According to r2SCAN, Cd<sub>2</sub>HgS<sub>2</sub>Se [Cm] has a volume of 27 Å3/atom.
At the PET-OMAD-S (machine-learned potential) level, Ti<sub>2</sub>NbC<sub>2</sub>Si [P6<sub>3</sub>mc] shows a bulk modulus K of 192 GPa.